Sr3Ag2Cd2P4 (space group P-3m1); PET-OMat-S (machine-learned potential); shear modulus (Hill average) 32.67 GPa; Young's modulus (Hill average) 81.82 GPa; elastic constant C11 115.8 GPa; elastic constant C12 39.20 GPa; elastic constant C13 29.59 GPa; elastic constant C33 78.60 GPa
ordered PbS0.25Se0.5Te0.25 (space group P4/mmm, no. 123), under biaxial strain of +0.5% in the (001) plane; LDA (remark: without LO-TO splitting); highest zone-center phonon frequency 185 cm-1
TaNbSi3As (space group Cm); r2SCAN; volume 16.8 Å³/atom
Ti2Zn2NiCuAl2 (space group P-4m2, no. 115); SevenNet-l3i5 (machine-learned potential); formation energy -0.31 eV/atom